DFT results

| Formula | Space group | System | Theory | Remark | Result |
|---|---|---|---|---|---|
| gallium(III) antimonide | F-43m, cubic | under a constant hydrostatic tension of 2 GPa, in tension along [111], other stresses relaxed, stress and strain counted from the hydrostatic state | PBEsol | not checked against measurements | ideal tensile strength (first maximum of the true stress) 7.48 GPa; critical engineering strain εc at peak tensile stress 15 % |
| the first transition state in the aqueous cleavage of the Ti-O bond of TiF3-OSi(OH)3 (a cluster model of a silicate of Ti) by H2O2 (keeping its O-O bond) | - | 3 further explicit waters, etchant at 1 mol/L, a path on which the metal first binds the new group; at this point: Ti-O forms | B3LYP-D4/C-PCM | - | Ti(central)–O(leaving) bond length 1.789 angstrom; imaginary frequency (absolute value) 60 cm^-1; bond-forming Ti–O distance 3.189 angstrom; angle between the incoming and leaving groups at the reaction center 71 ° |
| m-hafnium(IV) oxide | - | S(O)-Zr(Hf), charge +1, spin 1/2, on the O site with 3 Hf at a mean 2.08 Å, about C1 symmetry, nucleus: Zr with 6 O at 2.04 to 2.23 Å and 1 S at 2.89 Å, part of the defect, 2.89 Å from the atom with the most spin | HSE06 | this charge is never the stable one | quadrupolar coupling constant of ⁹¹Zr -50.9 MHz; asymmetry parameter η 0.70; ∫(ρ↑ − ρ↓) dV over the atom's Voronoi cell 0.024 electrons; s-orbital spin population in the atom's PAW sphere 0.001 electrons; p contribution to the site's PAW-sphere spin magnetisation 0.001 electrons; Nd↑ − Nd↓ in the atom's PAW sphere 0.008 electrons |
| bare hexagonal-structure La2O3(0001) slab | - | band of the umbrella of CH3 bonded to Si (3 modes per cell) at the reacting site after the step SiMe3(NMe2) → SiMe3* + NMe2*, 1.2 nm² cell | rev-vdW-DF2 | not checked against measurements; the product may have lower forms | per-cell infrared absorption intensity for light polarized normal to the surface 12 km/mol |
| gallium monophosphide | - | Si(Ga)-V(P), charge -1, spin 1/2, about C1 symmetry, nucleus: P with 4 Ga at 2.35 to 2.40 Å, 2.4 Å from the atom with the most spin, mean of 2 alike | r2SCAN on HSE06 geometries | a lower, rearranged state exists | ∫(ρ↑ − ρ↓) dV over the atom's Voronoi cell 0.043 electrons |
| first saddle point for oxidation of the Ge-Si bond of Ge(SiH3)3-SiH3, a cluster model of SiGe, by the ClO⁻ anion in water | - | 3 further explicit waters, etchant at 1 mol/L, multistep oxidation; at this point: Si-O forms | ωB97M-V/SMD//B3LYP-D4 | - | Wiberg bond index of the Ge–Si bond to the leaving group 0.92; IAO net charge q(Ge) of the central atom -0.31 e; leaving Si atom charge (IAO) 0.54 e |
| gas-phase oxidative addition of CH3OH to Rh(CH2CHCH2)(CO) to form RhH(CH2CHCH2)(CH3O)(CO) | - | - | transition-state theory with Eckart tunneling on ωB97M-V//ωB97X-D3(BJ) | this method missed its lab check on rates; may be far slower at low pressure | log10 of the ratio of reaction rate to collision rate at 100 °C in the high-pressure limit -12.1; log10 of the ratio of reaction rate to collision rate at 200 °C in the high-pressure limit -10.7; log10 of the ratio of reaction rate to collision rate at 300 °C in the high-pressure limit -9.8; log10 of the ratio of reaction rate to collision rate at 400 °C in the high-pressure limit -9.1 |
| zinc-blende GaAs | F-43m | Ga on As's site next to a vacancy of As, net spin 1 μB at charge 0 and 0 μB at charge -1, in a metastable form at charge -1 | DD-r2SCAN | such values missed their lab check | vertical photoluminescence energy for electron capture at charge 0 0.57 eV; vertical absorption energy for exciting an electron from the defect at charge -1 to the conduction band 0.97 eV; vertical PL energy, valence band hole captured by the defect at q = -1 0.38 eV; optical ionization energy (vertical) for hole detrapping from charge 0 0.78 eV |
| (100) face of MgO with no preadsorbed species | - | etch step SF4(g) → F (on 1 Mg) + SF3 (on 2 Mg and 1 O), with the surface's Mg-O parted (SF4 breaking its S-F bond), 1.41 nm² cell | HSE06-D3(BJ)//r2SCAN+rVV10 | not checked against measurements; a barrierless path may exist; the path starts from an adduct; the saddle covers only a later part of the step | activation energy Ea with respect to the adsorbed reactant state 0.57 eV; TS energy relative to isolated reactants -0.76 eV |
| amorphous phase of In-Ga-Zn-O with 3:1:1 cation stoichiometry | - | In atom (bonded to 5 O; to 6 O without the defect; 2.48 Å from the defect) at an O vacancy with one H 2.9 Å away (charge -1; as H on metal; the missing O was bonded to 2 In, 1 Ga and 1 Zn; the metals nearest to the vacant site are In at 1.4 Å, Ga at 1.7 Å, In at 2.5 Å, Zn at 2.5 Å and In at 3.6 Å) | LAK on r2SCAN geometries | such values missed their lab check, which had only other elements; a learned potential made the glass; metals trap two of the electrons, and in HSE06 such forms are almost never as stable as charge +1 | ¹¹⁵In quadrupolar coupling constant C_Q -107 MHz |
| ordered Hf0.5Zr0.5O2 | Pc, monoclinic | La(Zr)-Ta(Hf), polar orthorhombic phase, Hf and Zr in alternate (001) planes, charge +1, spin 1/2, about C1 symmetry, nucleus: Hf with 7 O at 2.01 to 2.33 Å, 2.08 Å from the atom with the most spin | DD-PBE0 on HSE06 geometries | a lower, rearranged state exists; the isotropic part lacks core polarization | ¹⁷⁷Hf Fermi contact hyperfine interaction -23.3 MHz; dipolar ¹⁷⁷Hf hyperfine coupling constant T (A∥ = a_iso + 2T) -0.98 MHz |
| the aqueous cleavage of the W-O bond of WO2(OH)-OWO2OH (a cluster model of WO3) by OH⁻ | - | 6 further explicit waters, etchant at 1 mol/L, hydrolysis | r2SCAN-D4/SMD//B3LYP-D4 | this method missed its lab check; the metal has fewer neighbors than in many solids, so may react far more easily than its film; the metal may hold too few waters; ωB97M-V's barriers on metals are below measured ones; forms with a further bridge, which can be much lower, were left out | Δ‡G at 25 °C (greatest increase from the reactants or any preceding local minimum) 38.0 kJ mol⁻¹; log10 of the per-bond transition state theory rate in s⁻¹ at 25 °C in 1 M etchant 6.1 |
| amorphous phase of In-Ga-Zn-O with 5:1:6 cation stoichiometry | - | O atom (bonded to 3 In and 1 Zn; 3.54 Å from the defect) at interstitial H (charge +1; as a hydroxyl; nearest metals Zn at 2.4 Å, In at 2.5 Å, In at 2.6 Å, In at 2.7 Å and In at 3.0 Å) | LAK on r2SCAN geometries | such values missed their lab check; a learned potential made the glass; the structure isn't a minimum in HSE06 | ¹⁷O quadrupolar coupling constant C_Q 2.94 MHz |
| aqueous conversion of [RuO3(C2H5NO2)(H2O)] (trigonal bipyramidal, triplet, ligand bound by 1 amine N, protonated at carboxyl O) to [RuO2(C2H5NO2)(OH)2] (trigonal bipyramidal, singlet, ligand bound by 1 carboxyl O, protonated at amine N) | - | balanced by liquid water; ligand, in any protonation state: glycinate | PBE0-D3(BJ)/SMD//B3LYP-D4 with no outer waters | not checked against measurements | standard ΔG at 25 °C 10.0 kJ mol⁻¹ |
| vacant O site in amorphous Ga–Sn oxide (Ga:Sn = 1:1) | - | mean over sites | DD-PBE0 | a learned potential made the glass; not checked against measurements | minimum single-hop barrier for vacancy migration, q = +2 0.71 eV |
| aqueous-phase scission of the titanium–oxygen bond in Ti(OH)2F-OTi(OH)3 (a molecular model for TiO2) by H2O2 (whose oxygen–oxygen bond stays intact) | - | 3 further explicit waters, etchant at 1 mol/L, an alternative to the lowest path found, a path on which the metal first binds the new group | ωB97M-V/SMD//B3LYP-D4 | this method missed its lab check; the metal has fewer neighbors than in many solids, so may react far more easily than its film; the metal may hold too few waters; ωB97M-V's barriers on metals are below measured ones; forms with a further bridge, which can be much lower, were left out | Δ‡G at 25 °C (greatest increase from the reactants or any preceding local minimum) 50.8 kJ mol⁻¹ |